Computed values

Q: What does ωB97M-V//PBE0-D3(BJ) give for the gas-phase reaction TiF3 → TiF2 + F?
A: The bond dissociation enthalpy at 298 K is 609.6 kJ/mol, the Gibbs energy of reaction at 298 K and 1 bar is 569 kJ/mol, the Gibbs energy of reaction at 500 K and 1 bar is 541 kJ/mol and the Gibbs energy of reaction at 700 K and 1 bar is 513 kJ/mol.

Q: What does transition-state theory on r2SCAN+rVV10 give for the reaction B-N + NH3 → B-NH2 + H-N of one molecule with one B-N bond in sp²-bonded a-BN (one bond chosen as representative, 1.46 Å long, coordination 3 N at the attacked B and 3 B at the leaving N, angles to the bond at that N 106° and 128°) (remark: not checked against measurements; the glass is a bond-switching model; other bonds change too; the highest of 2 saddles; the molecule is no longer intact at the start; no tunnelling or back reaction)?
A: The log10 of the prefactor in s⁻¹ (including the zero-point term, 25 °C) is 14.9, the log10 of the rate constant in s⁻¹ (once the molecule is beside the bond, 400 °C) is 0.3, the log10 of the prefactor in s⁻¹ (including the zero-point term, 400 °C) is 13.7, the log10 of the rate constant in s⁻¹ (once the molecule is beside the bond, 900 °C) is 5.7 and the log10 of the prefactor in s⁻¹ (including the zero-point term, 900 °C) is 13.4.

Task: estimate the LAK on r2SCAN geometries result for an In atom (with a share of the trapped electrons; neighbours O at 2.09, 2.13, 2.22 and 2.39 Å; nearest metal Zn at 2.88 Å; 4.98 Å from the defect) at interstitial H (charge -1; as a hydroxyl; nearest metals Zn at 2.2 Å, Zn at 2.4 Å, In at 2.6 Å, In at 2.6 Å and In at 2.7 Å) in amorphous In-Zn oxide (In:Zn = 1:1) (remark: such values missed their lab check, which had only other elements; a learned potential made the glass; metals trap two of the electrons, and in HSE06 such forms are almost never as stable as charge +1; includes a lasting rearrangement of the glass).
Answer: quadrupole coupling C_Q of ¹¹⁵In -269 MHz and field-gradient asymmetry η 0.20

Task: estimate the ωB97M-V//ωB97X-D3(BJ) result for the vapor-phase ligand metathesis of HfCl4 with Al(C2H5)3 giving Hf(C2H5)Cl3 and Al(C2H5)2Cl (remark: not checked against measurements).
Answer: reaction enthalpy at 298 K 6.6 kJ/mol, Gibbs energy of reaction at 100 °C and 1 bar -2.5 kJ/mol, Gibbs energy of reaction at 200 °C and 1 bar -5.0 kJ/mol, Gibbs energy of reaction at 300 °C and 1 bar -7.4 kJ/mol and Gibbs energy of reaction at 400 °C and 1 bar -9.9 kJ/mol

Task: estimate the scalar-relativistic r2SCAN result for an isolated neutral Cr–Tl atom pair (interaction energy as a fraction of the bare internuclear repulsion, lowest state identified) (remark: not checked against measurements; lacks spin-orbit coupling, which matters here).
Answer: screening function (1.6 Å apart) 0.000945, screening function (1.8 Å apart) 0.000446, screening function (2 Å apart) 0.000183, screening function (2.2 Å apart) 4.77e-05, screening function (2.4 Å apart) -3.01e-05 and screening function (2.6 Å apart) -7.55e-05

Q: What does r2SCAN+rVV10 give for La/Ti co-doped Hf0.5Zr0.5O2 (12.5/6.25 cat.%, antipolar o-phase, Pbca) with 3.12% of its O sites vacant for charge balance (fully relaxed Hf13Zr13La4Ti2O62 supercell, one special quasi-random structure)?
A: The mean Bader charge of La is 2.15 e, the mean Bader charge of Hf is 2.72 e, the mean Bader charge of Zr is 2.68 e, the mean Bader charge of Ti is 2.31 e and the mean Bader charge of O is -1.34 e.

Q: What does RPBE//rev-vdW-DF2 give for the reaction Ru(chd)* → Ru(cyclo[CH2CHCHCHCHCH])* + H* on Al-terminated RuAl(100) (chd: 1,3-cyclohexadiene) (remark: the barrier may be too low, as DFT didn't follow the whole path)?
A: The activation barrier from the adsorbed reactant is 0.54 eV.

Q: What does transition-state theory with Eckart tunneling on CCSD(T)//ωB97X-D3(BJ) give for the gas-phase reaction MoOF4 + SiH3OH → MoO(OSiH3)F3 + HF (second reactant: a molecular model of a lone silanol, in its smallest model; surface modeled: silica) (remark: not checked against measurements; its basis overbinds saddles with such heavy atoms, so the barrier is probably too low)?
A: The log10 of the rate constant in cm³ molecule⁻¹ s⁻¹ (100 °C, high-pressure limit) is -15.2, the log10 of the rate constant in cm³ molecule⁻¹ s⁻¹ (200 °C, high-pressure limit) is -15.0, the log10 of the rate constant in cm³ molecule⁻¹ s⁻¹ (300 °C, high-pressure limit) is -14.8 and the log10 of the rate constant in cm³ molecule⁻¹ s⁻¹ (400 °C, high-pressure limit) is -14.7.

Task: estimate the RPBE//rev-vdW-DF2 result for SiH3Cl/Mo(321) (remark: the same calculation in rev-vdW-DF2 missed its lab check; some starts fell apart, so it may be short-lived).
Answer: adsorption energy (negative if bound) -1.43 eV and formation energy (against SiH4(g), HCl(g) and H2(g)) -2.11 eV

Q: What does r2SCAN+rVV10 give for HfCl4 on the fluorinated rutile SnO2(110) surface carrying 4.7 terminal and 4.7 bridging F atoms per nm² (molecular adsorption, coverage 0.78 nm⁻²) (remark: not checked against measurements; partly dissociated, with a bond stretched by over 18%; depends on the slab's thickness; a bond of the surface opens)?
A: The adsorption energy (negative if bound) is -1.43 eV.

Q: What does r2SCAN ΔSCF give for a nearest-neighbor N_i–Si_Hf pair in monoclinic hafnium(IV) oxide in P2_1/c (charge +1, atom: N with 2 O at 1.42 to 1.49 Å, 1 Si at 1.80 Å and 2 Hf at 2.79 to 2.93 Å, part of the defect) (remark: such values missed their lab check)?
A: The core-level N 1s binding-energy shift (relative to N on O's site at charge -1) is 6.13 eV, the initial-state part of the N 1s shift (relative to N on O's site at charge -1) is 5.37 eV and the final-state (screening) part of the N 1s shift (relative to N on O's site at charge -1) is 0.76 eV.

Task: estimate the PBE0-D3(BJ)//ωB97X-D3(BJ) result for the gas-phase dissociative ionization e⁻ + Ta(NEt2) → Ta⁺ + NEt2 + 2 e⁻ (remark: not checked against measurements; an atom's spin-orbit lowering may be too small).
Answer: thermochemical threshold energy at 0 K 10.92 eV

Task: estimate the r²SCAN result for a nearest-neighbor H_i–Va_N pair in β-trisilicon tetranitride (charge -2, Cs symmetry, local vibrational mode: the only one, mainly a stretch of Si-H).
Answer: anharmonic fundamental wavenumber (along this mode alone) 1819 cm-1, anharmonic first-overtone wavenumber 3576 cm-1, anharmonic fundamental wavenumber (with D in place of H) 1318 cm-1, anharmonic H/D wavenumber ratio 1.380 and anharmonic change of the wavenumber (from the harmonic one) -3.5 %

Q: What does GGA-PBEsol give for germanium-doped tetragonal-phase Hf0.5Zr0.5O2 (P42/nmc), doping level 9.38% of cation sites (fully relaxed Zr15Hf14Ge3O64 supercell, one special quasi-random structure) (remark: the same calculation in r2SCAN+rVV10 missed its lab check; functionals disagree widely)?
A: The mean static permittivity (at fixed strain) is 49.5, the lowest principal static permittivity (at fixed strain) is 19.8, the middle principal static permittivity (at fixed strain) is 50.5 and the highest principal static permittivity (at fixed strain) is 78.2.

Task: estimate the r²SCAN result for a nearest-neighbor O_i–B_Si pair in 4H-carborundum in P6_3mc (4H, q = -1, Si site (4 × C at 1.89–1.90 Å)).
Answer: Bader charge of C (mean over 2 atoms 3.2 Å from the defect's centre) -2.71 e and Bader charge of Si (mean over 2 atoms 3.4 Å from the defect's centre) 2.73 e

Q: What does rev-vdW-DF2 give for the reaction CCN* → CN* + C* on Al-terminated Al3Ta(110) (remark: not checked against measurements)?
A: The reaction energy (each species adsorbed separately) is 1.24 eV.

Task: estimate the scalar-relativistic r2SCAN result for an isolated pair of neutral K and In atoms (lowest electronic state found, positive if the In end is positive).
Answer: dipole moment (2 Å apart) -7.05 D, dipole moment (2.2 Å apart) -7.08 D, dipole moment (2.4 Å apart) -7.26 D, dipole moment (2.6 Å apart) -7.61 D, dipole moment (2.8 Å apart) -5.24 D and dipole moment (3 Å apart) -5.90 D

Q: What does PBEsol ΔSCF on r2SCAN+rVV10 geometries give for a Cl atom (bonded to Ti of the surface) of reacted SiCl4 (split into Cl3Si (on Si and Ti) and Cl (on Ti)) on bare C54-TiSi2(001) (coverage 0.64 per nm²) (remark: its lab check passed, but had no case like this; the thin slab distorts; the surface is metastable, as it has a lower form; other products may be lower)?
A: The core-level Cl 2p3/2 binding energy (from the Fermi level, calibrated to one measured line) is 198.13 eV.

Task: estimate the r2SCAN+rVV10 result for adsorbed HBr on the NH-terminated TiN(111) surface, with NH groups occupying all of the next N positions (molecular adsorption, coverage 1.08 nm⁻²) (remark: an idealized termination; at best metastable, as a reacted form is lower in r2SCAN+rVV10).
Answer: net Bader charge on the adsorbate -0.03 e and work function change on adsorption 0.57 eV

Q: What does LAK on r2SCAN geometries give for a Zn atom (neighbours O at 1.95, 1.99, 2.06 and 2.12 Å; nearest metal Zn at 2.86 Å; 2.29 Å from the defect) at interstitial H (charge 0; as H on metal; nearest metals Zn at 1.7 Å, Zn at 2.3 Å, In at 2.7 Å, Ga at 2.7 Å and Zn at 3.0 Å) in amorphous In-Ga-Zn-O (In:Ga:Zn = 1:1:2) (remark: a learned potential made the glass; the isotropic part lacks core polarization; this form is never the stable one in HSE06)?
A: The isotropic ⁶⁷Zn hyperfine coupling is -17.9 MHz, the principal ⁶⁷Zn hyperfine value (smallest in size) is -16.6 MHz, the principal ⁶⁷Zn hyperfine value (middle in size) is -18.3 MHz and the principal ⁶⁷Zn hyperfine value (largest in size) is -18.8 MHz.

Q: What does PBEsol + defect scattering theory give for vanadium at a substitutional site in elemental rhodium in Fm-3m?
A: The residual resistivity in the dilute limit is 2.18 μΩ cm per at.%.

Task: estimate the rev-vdW-DF2 with HSE06 band edges result for a Pd_Al center in aluminium arsenide (using elemental reference phases for the atomic chemical potentials) (remark: not checked against measurements).
Answer: formation energy with Fermi level in mid gap 2.54 eV and most stable charge with Fermi level in mid gap 0.00 e

Q: What does GGA-PBEsol give for diffusion of the interstitial C along the Σ3 (111)[1-10] symmetric tilt grain boundary in CsCl-type NiAl (remark: not checked against measurements)?
A: The segregation energy from the same defect in bulk NiAl (negative if bound) is -1.21 eV.

Q: What does HSE06 give for a Sb_Ga center in gallium mononitride (charge +1, spin 1/2, about C3v symmetry, nucleus: Ga with 4 N at 1.95 Å, 3.05 Å from the atom with the most spin) (remark: the isotropic part lacks core polarization)?
A: The principal ⁶⁹Ga hyperfine value (smallest in size) is -6.30 MHz, the principal ⁶⁹Ga hyperfine value (middle in size) is -7.44 MHz and the principal ⁶⁹Ga hyperfine value (largest in size) is -7.44 MHz.

Task: estimate the r²SCAN result for a Ga atom (bonded to 4 O; 3.12 Å from the defect) at an O vacancy holding one H (charge -1; as H on metal; the missing O was bonded to 2 In and 1 Ga; nearest metals Ga at 1.9 Å, In at 2.0 Å, In at 2.2 Å, Zn at 3.3 Å and Zn at 3.4 Å) in a-InGaZnO4 (low density, 4.75 g/cc) (remark: not checked against measurements; a learned potential made the glass; the structure isn't a minimum in HSE06; metals trap two of the electrons, and in HSE06 such forms are almost never as stable as charge +1; without the cell's charged background, about 0.2 eV higher per unit of positive charge; with the core hole its sign may differ).
Answer: initial-state Ga 1s binding-energy shift (relative to its element's mean in the defect-free film) 0.06 eV and initial-state Ga 1s binding-energy shift (relative to the same atom without the defect) 0.16 eV

Q: What does RPBE + dilute-defect thermodynamics give for Al4Ca in I4/mmm (0.2 at.% Ca-rich) (remark: the same calculation in r2SCAN missed its lab check on diffusion in compounds)?
A: The effective activation energy at 300 °C of diffusion by the Al vacancy, formation plus migration (in the basal plane) is 0.35 eV, the effective activation energy at 300 °C of diffusion by the Ca antisite-vacancy pair, formation plus migration (in the basal plane) is 1.27 eV and the effective activation energy at 300 °C of diffusion by the Al interstitial, formation plus migration (in the basal plane) is 2.46 eV.

Task: estimate the scalar-relativistic Hartree-Fock result for an isolated neutral Ag–Hg atom pair (most stable electronic state found within the spin-unrestricted approach) (remark: unlike r2SCAN's).
Answer: net number of unpaired spins (0.5 Å apart) 3 and net number of unpaired spins (1.3 Å apart) 3

Q: What does harmonic transition-state theory on RPBE//rev-vdW-DF2 give for the reaction Al(CH3)2ClF* → Al(CH3)2F* + Cl* on Al-terminated Al3Ti(110)?
A: The log10 of the forward rate constant in s⁻¹ (200 °C) is 5.7, the log10 of the forward rate constant in s⁻¹ (300 °C) is 6.9, the log10 of the forward rate constant in s⁻¹ (400 °C) is 7.7 and the log10 of the backward rate constant in s⁻¹ (300 °C, per site at unit coverages) is 10.1.

Task: estimate the r2SCAN with semicore states result for a Zn atom (bonded to 4 O at 1.94 to 2.03 Å) in amorphous In-Ga-Zn-O (In:Ga:Zn = 1:1:4) (pristine, quenched model 2) (remark: such values missed their lab check; a learned potential made the glass).
Answer: quadrupole coupling C_Q of ⁶⁷Zn 26.0 MHz

Task: estimate the r2SCAN+rVV10 result for the band of the symmetric C-H stretch of CH2 bonded to C and N (one mode per cell) at the reacting site after the step Si-H* + Hf(NEtMe)4 → Si-Hf(NEtMe)3* + HNEtMe on H-passivated Si(100)-2×1 surface made up of H–Si–Si–H dimers (lateral cell size 1.2 nm²) (remark: the product may have lower forms).
Answer: harmonic wavenumber 2892 cm-1, anharmonic wavenumber (Morse estimate) 2753 cm-1 and harmonic wavenumber with D in place of H 2106 cm-1

Task: estimate the r2SCAN with HSE06 band edges result for an Ag_i center in α-aluminum(III) oxide (remark: a lower state may be missing; the guest may have taken a host atom's site; the carriers may be the host's own; a charge may not be stable).
Answer: highest stable charge 4 e

Q: What does r2SCAN+rVV10 give for dicarbonyl(methylcyclopentadienyl)(nitrosyl)molybdenum adsorbed on hydroxylated monoclinic ZrO2(-111), with 4.5 bridging OH per nm² (1.33 nm² cell)?
A: The change in the cell's dipole moment on adsorption (positive if its positive end points outward) is 0.45 e Å, the zero-point correction to the adsorption energy is 0.05 eV and the harmonic entropy of adsorption (250 °C, 1 bar) is -210 J/(mol K).